Calculated properties

[r2SCAN-D4//ωB97X-D3(BJ)] gas-phase dissociative ionization e⁻ + SiMeCl2 → SiCl2⁺ + CH3 + 2 e⁻ (remark: not checked against measurements): thermochemical threshold at 0 K = 11.46 eV
[DFT (LDA)] wurtzite Al0.67Sc0.33N with C on 4.17% of the anion sites and O on 4.17% of the anion sites, stress-free, one quasi-random Al32Sc16C2N44O2 cell (remark: the same calculation in r2SCAN+rVV10 missed its lab check): electronic dielectric constant in the basal plane = 5.43, out-of-plane optical dielectric constant (parallel to c) = 5.88
[r2SCAN + harmonic transition-state theory] Mo3Al (Pm-3n), migration of the Cl interstitial, under 1 bar of Cl2, as if the solution stayed dilute and no compound formed (remark: not checked against measurements): log₁₀ of the permeability Φ (atoms m⁻¹ s⁻¹) at 100 °C = -73.6, log₁₀ of the permeability Φ (atoms m⁻¹ s⁻¹) at 400 °C = -33.0, log₁₀ of the permeability Φ (atoms m⁻¹ s⁻¹) at 800 °C = -14.1
[RPBE] Mn at the Cu(111)/TaN(0001) coincidence interface with Ta-terminated WC-type TaN, one solute atom per 0.66 nm², matched at 4:3 surface cells, rotated by 30°, TaN strained by -0.6% and -0.6% (remark: the same calculation in r2SCAN missed its lab check; an idealized interface, with no sites tried inside the TaN; the conductor would break within itself first): Rice-Wang ΔW_sep per solute, solute retained on the cleaved Cu surface (< 0 embrittling) = 0.13 eV
[r2SCAN ΔSCF on r2SCAN+rVV10 geometries] bare Cu(111) surface, Cl atom (bonded to 3 Cu of the surface; one of 3 alike) of reacted PCl3 (split into P (on Cu) and 3 × Cl (on Cu)), coverage 1.14 per nm² (remark: not checked against measurements; other products may be lower): ΔBE(Cl 2p3/2) vs. Cl bonded to P in PCl3(g) (adsorbate-free surface work function Φ added) = -3.31 eV, Cl 2p3/2 BE shift, initial-state part (adsorbate-free surface WF added, reference: Cl bonded to P in gas-phase PCl3) = -0.44 eV, Cl 2p3/2 core-level shift minus its initial-state part, both relative to Cl bonded to P in gas-phase PCl3 and with the adsorbate-free surface work function added = -2.87 eV
[r2SCAN+rVV10] single Ru adatom on Al_1ML/Ru(0001) (pseudomorphic) (remark: this method missed its lab check on metal adatoms; the added element's arrangement is assumed): adsorption energy referenced to the isolated gas-phase atom (negative if bound) = -5.194 eV
[ωB97M-V//PBE0-D3(BJ)] gas-phase reaction ZrCl3(NiPr2) → ZrHCl3 + iPrN=CMe2 (remark: not checked against measurements): 298 K reaction enthalpy = 216.1 kJ/mol, Gibbs free energy of reaction at 298 K and 1 bar = 157 kJ/mol, Gibbs free energy of reaction at 500 K and 1 bar = 115 kJ/mol, Gibbs free energy of reaction at 700 K and 1 bar = 74 kJ/mol
[r2SCAN+rVV10] zero-bias MIM junction of FE Hf0.5Zr0.5O2(001) (Pca2_1) with W(110) on both sides, 8 cation planes thick, ordered alloy, at +2% biaxial strain, bcc W strained to fit the film, abrupt single-domain model, polarization counted from cubic fluorite (remark: the same calculation in HSE06 missed its lab check): electron Schottky barrier height with polarization pointing away from the interface = 1.52 eV, electron Schottky barrier height with polarization pointing toward the interface = 1.87 eV, φ_Bp at the interface where P points from the electrode into the film = 3.02 eV, p-type Schottky barrier with polarisation pointing towards the interface = 2.68 eV
[transition-state theory on optB88-vdW//r2SCAN+rVV10] amorphous SiO2 surface with an OH density of 4.1 nm⁻², reaction Ru(tmm)(CO)3 → Ru(tmm)(CO)2* + CO (Ru(tmm)(CO)3 = tricarbonyl(trimethylenemethane)ruthenium) at a full inhibitor layer of 2,2,6,6-tetramethyl-3,5-heptanedione (enol) (bound by Hthd + OH* → C11H19O2* + H2O; 1.4 per nm²), less one molecule per cell,, 1.45 nm² cell, gas at 10 Pa (remark: not checked against measurements; from a constrained structure, not a true saddle; one patch of a glass that a learned potential made; the constraint may raise the top; the slab has a lower form; with estimated vibrations): log10 of the forward rate constant from the adsorbed state (s⁻¹) at 250 °C = -9.8
[HSE06-D3(BJ)//r2SCAN+rVV10 with a ωB97M-V cluster correction] dimer-reconstructed Ge(100)-(2×1) surface with each dimer atom capped by one Cl, etch step (*Ge)2GeCl2 → the surface without it + GeCl2(g) (GeCl2 leaving; once the site has reacted with 1 HCl), 1.28 nm² cell (remark: r2SCAN+rVV10 missed its lab check on desorption; includes the strain of a crowded layer): reaction energy with the separated products as the final state = 2.09 eV, desorption energy of the product molecule = 0.71 eV
[harmonic transition-state theory on r2SCAN+rVV10//rev-vdW-DF2] the reaction RuCl2(CO)3* + AlCl2* → RuCl(CO)3* + AlCl3* on Al-terminated RuAl(100) (remark: the same calculation in rev-vdW-DF2 missed its lab check on barriers; no saddle, as the path falls straight to the products): log10(k_f/s⁻¹) at 200 °C, per site at unit coverages = 11.1, log10(k_f/s⁻¹) at 300 °C, per site at unit coverages = 11.3, log10(k_f/s⁻¹) at 400 °C, per site at unit coverages = 11.5, 300 °C reverse rate constant per site at unit coverages, log10(k/s⁻¹) = 0.8
[DFT (r2SCAN)] hexagonal BN, vacancy-H pair (V_B–H_i), at the measured lattice, charge -1, C2v symmetry: H-N bond distance at the defect site = 1.021 Å, d(H···N) from the defect H to the closest acceptor it faces = 1.859 Å, net spin magnetic moment = 1 μB